DFT results

| Formula | System | Functional | Remark | Magnitude of the difference between its faces' vacuum levels [eV] | Change in ionisation energy from the bare film (from the bulk band edge, mean of both faces) [eV] |
|---|---|---|---|---|---|
| a free-standing (112) film of 8 cation layers cut from tetragonal (P42/nmc) HfO2 | indexed on a 3.6 × 3.6 × 5.2 Å cell, with 1 × (O replaced by NH) on each face per 36 Å² cell | HSE06 on r2SCAN+rVV10 geometries | not checked against measurements; it may have no barrier to the lower form; sensitive to the arrangement of H; only metastable | 0.00 | 1.12 |
| vacuum-separated Hf0.5Zr0.5O2 (001) slab containing 2 cation layers and constructed from the monoclinic structure (space group P21/c) | Hf and Zr on alternating planes, each surface covered with 2 H2O per 27 Å² cell | HSE06 on r2SCAN+rVV10 geometries | not checked against measurements; sensitive to the arrangement of H | 0.26 | -1.03 |